Simulation summary

We ran r2SCAN+rVV10 on a (010)-oriented freestanding β-Ga2O3 (C2/m) film 10 cation layers thick (orientation given for a 12.2 × 3.0 × 5.8 Å bulk cell, each surface carrying 4 adsorbed H2O per 69 Å²) (remark: not checked against measurements) and found that its surface stress f along the 5.81 Å cell axis (f > 0 for tension) is -0.59 N/m, its surface stress σs perpendicular to the 5.81 Å cell vector (negative if compressive) is -0.29 N/m and its absolute off-diagonal component of the surface stress tensor, with one axis along the 5.81 Å cell edge is 0.05 N/m.
We ran r2SCAN+rVV10 on an isolated Al2O3(100) slab of 6 cation layers built from the θ phase (C2/m) (Miller indices referred to a 11.8 × 2.9 × 5.6 Å cell, 2×1 surface cell, 1 H2O adsorbed per 33 Å² cell on each surface) (remark: not checked against measurements) and found that its surface stress f along the 5.81 Å cell axis (f > 0 for tension) is 2.96 N/m, its surface stress σs perpendicular to the 5.81 Å cell vector (negative if compressive) is 2.10 N/m and its absolute off-diagonal component of the surface stress tensor, with one axis along the 5.81 Å cell edge is 0.00 N/m.